DFT results

When AsCu3SSe3 (R3m) is calculated with LDA, the enthalpy of formation is -0.18 eV/atom.
We ran r²SCAN on GeLi2PbTe4 (I-42m) and found that its electron effective mass is 0.94 m_e.
When ordered Cd0.25Zn0.75O (P-43m) is calculated with PET-OMAD-S (machine-learned potential), the V/N is 12.8 A^3/atom.
When Sn3Si2Ge (Cm) is calculated with MACE-MPA-0 (machine-learned potential), the V/N is 27.7 A^3/atom.